DFT results

non-crystalline In–Ga–Zn oxide with [In]:[Ga]:[Zn] = 3:1:1, O atom (neighbours Ga at 1.85 Å (which has 5 O), In at 2.09 Å (5 O), In at 2.21 Å (6 O)), pristine, quenched model 7, 1 eV broadening, energies calibrated against the measured ZnO peak | r2SCAN with half a core hole (remark: not checked against measurements; a learned potential made the glass) | peak cross-section of the O K-edge absorption (1st of 3 peaks): 0.81 Mb | peak cross-section of the O K-edge absorption (2nd of 3 peaks): 1.00 Mb | peak cross-section of the O K-edge absorption (3rd of 3 peaks): 0.49 Mb
a-InGaZnO₄ at a low density of 5.53 g/cm³, O atom (neighbours In at 2.04 Å (which has 4 O), In at 2.13 Å (5 O), In at 2.16 Å (6 O)), pristine, quenched model 7, 1 eV broadening, energies calibrated against the measured ZnO peak | r2SCAN with half a core hole (remark: not checked against measurements; a learned potential made the glass) | peak cross-section of the O K-edge absorption (1st of 6 peaks): 0.85 Mb | peak cross-section of the O K-edge absorption (2nd of 6 peaks): 0.85 Mb | peak cross-section of the O K-edge absorption (3rd of 6 peaks): 0.74 Mb | peak cross-section of the O K-edge absorption (4th of 6 peaks): 0.83 Mb | peak cross-section of the O K-edge absorption (5th of 6 peaks): 0.49 Mb | peak cross-section of the O K-edge absorption (6th of 6 peaks): 0.52 Mb
amorphous Ga₂O₃, O atom (of a hydroxyl; neighbours Ga at 2.05 Å (which has 6 O), Ga at 2.12 Å (5 O), Ga at 2.19 Å (5 O); H at 0.979 Å; 0.98 Å from the defect) at interstitial H (charge +1; as a hydroxyl; nearest metals Ga at 2.5 Å, Ga at 2.5 Å, Ga at 2.6 Å, Ga at 2.8 Å and Ga at 2.8 Å), spectral broadening 1 eV, measured ZnO peak used as the energy calibration standard | r2SCAN with a full core hole (remark: not checked against measurements; a learned potential made the glass) | peak cross-section of the O K-edge absorption (the only peak): 1.73 Mb
amorphous In-Ga mixed oxide with a molar In-to-Ga ratio of 2:1, O atom (neighbours In at 2.10 Å (which has 6 O), In at 2.19 Å (6 O), In at 2.34 Å (6 O), In at 2.38 Å (6 O)), pristine, quenched model 7, 1 eV broadening, energies calibrated against the measured ZnO peak | LAK with a full core hole on r2SCAN geometries (remark: not checked against measurements; a learned potential made the glass) | peak cross-section of the O K-edge absorption (1st of 3 peaks): 1.16 Mb | peak cross-section of the O K-edge absorption (2nd of 3 peaks): 0.73 Mb | peak cross-section of the O K-edge absorption (3rd of 3 peaks): 0.61 Mb
non-crystalline In–Ga–Zn oxide with [In]:[Ga]:[Zn] = 3:2:1, O atom (neighbours Ga at 1.91 Å (which has 5 O), In at 2.06 Å (6 O), In at 2.18 Å (6 O), In at 2.32 Å (6 O); 2.36 Å from the defect) at an O vacancy (charge +2; the missing O was bonded to 3 In and 1 Zn; nearest metals In at 2.3 Å, In at 2.3 Å, Zn at 2.5 Å, In at 2.5 Å and Ga at 3.4 Å), spectral broadening 1 eV, measured ZnO peak used as the energy calibration standard | r2SCAN with half a core hole (remark: not checked against measurements; a learned potential made the glass; includes a lasting rearrangement of the glass) | peak cross-section of the O K-edge absorption (1st of 4 peaks): 1.29 Mb | peak cross-section of the O K-edge absorption (2nd of 4 peaks): 0.93 Mb | peak cross-section of the O K-edge absorption (3rd of 4 peaks): 0.74 Mb | peak cross-section of the O K-edge absorption (4th of 4 peaks): 0.41 Mb
amorphous In-Ga mixed oxide with a molar In-to-Ga ratio of 3:1, O atom (neighbours Ga at 1.90 Å (which has 4 O), In at 2.08 Å (7 O), In at 2.16 Å (6 O), In at 2.39 Å (6 O)), pristine, quenched model 8, 1 eV broadening, energies calibrated against the measured ZnO peak | LAK with a full core hole on r2SCAN geometries (remark: not checked against measurements; a learned potential made the glass) | peak cross-section of the O K-edge absorption (1st of 2 peaks): 1.26 Mb | peak cross-section of the O K-edge absorption (2nd of 2 peaks): 0.83 Mb
non-crystalline In–Ga–Zn oxide with [In]:[Ga]:[Zn] = 1:1:2, O atom (neighbours Zn at 1.96 Å (which has 4 O), Zn at 1.98 Å (4 O), Zn at 2.01 Å (4 O), In at 2.20 Å (6 O); 2.57 Å from the defect) at an O vacancy (charge 0; the missing O was bonded to 1 Ga and 3 Zn; nearest metals Ga at 1.4 Å, Zn at 1.7 Å, Zn at 2.0 Å, Zn at 2.2 Å and In at 2.9 Å), spectral broadening 1 eV, measured ZnO peak used as the energy calibration standard | LAK with a full core hole on r2SCAN geometries (remark: not checked against measurements; a learned potential made the glass) | peak cross-section of the O K-edge absorption (1st of 4 peaks): 1.28 Mb | peak cross-section of the O K-edge absorption (2nd of 4 peaks): 0.56 Mb | peak cross-section of the O K-edge absorption (3rd of 4 peaks): 0.60 Mb | peak cross-section of the O K-edge absorption (4th of 4 peaks): 0.67 Mb
amorphous In-Zn mixed oxide with a molar In-to-Zn ratio of 5:1, O atom (of a hydroxyl; neighbours In at 2.24 Å (which has 6 O), In at 2.37 Å (6 O), In at 2.46 Å (6 O); H at 0.971 Å; 0.97 Å from the defect) at interstitial H (charge +1; as a hydroxyl; nearest metals In at 2.7 Å, Zn at 2.7 Å, In at 2.8 Å, In at 2.9 Å and In at 3.2 Å), spectral broadening 1 eV, measured ZnO peak used as the energy calibration standard | r2SCAN with a full core hole (remark: not checked against measurements; a learned potential made the glass; includes a lasting rearrangement of the glass) | peak cross-section of the O K-edge absorption (1st of 2 peaks): 1.54 Mb | peak cross-section of the O K-edge absorption (2nd of 2 peaks): 0.92 Mb